[DFT (r2SCAN)] GaN (gallium nitride), Si-on-Ga substitution next to an Al-on-Ga substitution (Si_Ga–Al_Ga), charge +1, Cs symmetry, local vibrational mode: the 2nd highest of 9 found about its light atoms, mainly a stretch of N-Si (remark: further local modes may be missing; may lie within the host's longitudinal optical band): squared amplitude of the normalised mass-weighted eigenvector on one N atom at a distance of 1.78 Å from the defect Si = 0.58, KE(defect Si)/KE(mode) = 0.19